Computed values

compound, space group, system, functional, result
hexagonal Sc₃RuRh₂Ga₃(101̄0) slab, "P6̄2m, hexagonal", 6.3 Å film, HSE06 hybrid DFT, density of states within about 0.2 eV of the Fermi level 0.489 states/eV per atom
tetragonal CdHg₄Se₄Te, "I4̄m2, tetragonal", -, GGA-PBEsol, calculated band gap 0.00 eV